DFT results

Formula  Symmetry  Functional  Real part of the dielectric function at 633 nm  ε2 at 633 nm
FeSi-type ZrSb  -  r²SCAN  7.2  18
SrPdRuO6  No. 149  r²SCAN  4.5  6.8
Mg2TiAl5  No. 139  r²SCAN  -4.0  35
NbCoNiRh  Pmmm  r²SCAN  6.1  49
Yb3TlN  Pm-3m  r²SCAN  7.0  8.8
CaNi6Ga4  No. 187  r²SCAN  -5.6  18
Ca2Au3Sn2  No. 166  r²SCAN  -2.6  22
SrIn  No. 51  r²SCAN  -2.5  15
NiRhAuSn  No. 216  r²SCAN  0.02  14
La2RhPtIn4  Amm2  r²SCAN  3.4  23
PdZnAl4  I41/amd  r²SCAN  0.50  9.1
Ag2In  No. 139  r²SCAN  -13  12
La5CuGa4  P4/mmm  r²SCAN  -5.1  24
YRh4In3  No. 123  r²SCAN  0.70  21
Sc3ZrC2Sb2  P3m1  r²SCAN  -1.5  13
ordered Sr0.5Ca0.5Au3  No. 200  r²SCAN  -0.45  10
Ta2Cr3Ga  No. 166  r²SCAN  1.7  30
SrAg3Ga3  No. 166  r²SCAN  -14  24
Y3PdAl2  P4/mmm  r²SCAN  -0.70  24
Sm3TiSb5  No. 193  r2SCAN+rVV10  5.4  23
VMnAl  P4/nmm  r²SCAN  10  25
LaYGa2Al2  No. 164  r²SCAN  5.7  11
Sr2Ni3AuSb4  No. 115  r²SCAN  -0.75  8.5
Pd3Pt2Au  No. 123  r²SCAN  -18  19